Computed values

Crystal & Space group & experiment & Functional & Formation energy [eV/atom] \\
\hline
In$_4$CdSb$_4$S & R3m & - & r2SCAN & -0.32 \\
VBa$_2$Cl$_6$ & P2$_1$/c & - & r2SCAN & -2.54 \\
MnAlSiO5 & Pnnm & - & r²SCAN+U & -2.88 \\
Hf$_3$C$_2$N & Immm & - & r2SCAN & -1.43 \\
Mn2Pd7Sn3 & I4/mmm & - & r2SCAN & -0.51 \\
BaAlO(BO3) & Cccm & - & r2SCAN & -3.10 \\
La3BiO7 & Cmcm & - & r²SCAN+rVV10 & -2.98 \\
Sr3Mg7Ga4 & Immm & - & r2SCAN & -0.28 \\
HgTl$_2$Se$_2$ & Pbam & - & rev-vdW-DF2 & -0.26 \\
Na2MgGeO4 & Pc & - & r2SCAN & -2.21 \\
GaAg$_2$NaF$_6$ & P2$_1$/c & - & r2SCAN & -2.28 \\
alpha-PbO2-type GeO$_2$ & - & GeO2 (amorphous): formation enthalpy = -1.8658 eV/atom & r2SCAN & -1.77 \\